DFT results

At the hybrid DFT (HSE06) level, Cs2AgYF6 [Fm-3m] shows an ε(0) of 12.6.